short-circuited bottom SrRuO$_3$(001) (SrO-terminated) / tetragonal P4mm PbTiO$_3$(001) / top Pt(001) capacitor, 17 cation planes thick, ending in TiO2, cubic perovskite SrRuO3 and fcc Pt strained to fit the film, abrupt single-domain model, polarized away from the top interface, at the interface that the polarization points toward | r²SCAN+rVV10 (remark: not checked against measurements) | surface density of contacts between the film's Ti and the electrode's Sr 26.6 per nm² | min. contact length (film Ti to electrode Sr) 3.44 angstrom | average Ti(film)–Sr(electrode) bond length 3.44 angstrom | surface density of contacts between the film's Pb and the electrode's Sr 6.6 per nm² | min. contact length (film Pb to electrode Sr) 3.99 angstrom | average Pb(film)–Sr(electrode) bond length 3.99 angstrom